Calculated properties

La5Si4 in P4_12_12, No. 92 | GGA-PBEsol | shear modulus: 27 GPa | Young's modulus: 71 GPa
Zr4CN3 in Pm-3m, No. 221 | r²SCAN | shear modulus: 171 GPa | Young's modulus: 420 GPa
BeGa2SiN4 in I-42m, No. 121 | r²SCAN | shear modulus: 139 GPa | Young's modulus: 343 GPa
W2FeGe6 in Immm, No. 71 | r²SCAN | shear modulus: 106 GPa | Young's modulus: 259 GPa
YCo3B2 in P6/mmm, No. 191, treated as non-magnetic | r²SCAN | shear modulus: 134 GPa | Young's modulus: 335 GPa
SrCaPb2O6 in R3, No. 146 | r²SCAN | shear modulus: 43 GPa | Young's modulus: 113 GPa
WRePt2 in Pmm2, No. 25 | r²SCAN | shear modulus: 151 GPa | Young's modulus: 394 GPa
MnHfO3 in R3c | r2SCAN+U | shear modulus: 83 GPa | Young's modulus: 217 GPa